Compound, Symmetry, System, Functional, Remark, Result
zinc blende gallium arsenide, F-43m, "arsenic–vacancy defect pair (As_Ga–Vac_Ga), minimum-energy configuration at every charge state", HSE06, a charge isn't stable at this strain, "change in defect formation energy at +1.5% volumetric strain under hydrostatic deformation, charge state -2, Fermi level at the VBM 60 meV; change in defect formation energy at +2% biaxial strain in the (001) plane, most favorable orientation, charge state -2, Fermi level at the VBM -231 meV"
monoclinic IGZO (InGaZnO4), P2/m, "tungsten–vacancy defect pair (W_In–Vac_In), ordered cations, ground-state configuration in each charge state", HSE06, the supercell may bias an open shell's anisotropy; a charge isn't stable at this strain; not checked against measurements, "change in defect formation energy at +1.5% volumetric strain under hydrostatic deformation, charge state -1, Fermi level at the VBM 30 meV; ΔE_form (+2% biaxial strain, (001) plane, q = -1, EF at VBM) 126 meV"
anatase (titanium dioxide), -, "magnesium at the titanium position (Mg_Ti), minimum-energy configuration at every charge state", HSE06, an unsure charge correction; not checked against measurements, "change in defect formation energy at +1.5% volumetric strain under hydrostatic deformation, charge state -2, Fermi level at the VBM -76 meV; ΔE_form (+2% biaxial strain, (001) plane, q = -2, EF at VBM) -319 meV; formation energy relative to the unstrained crystal at +1% strain under [100] uniaxial stress, charge -2, Fermi energy at the valence band edge -59 meV"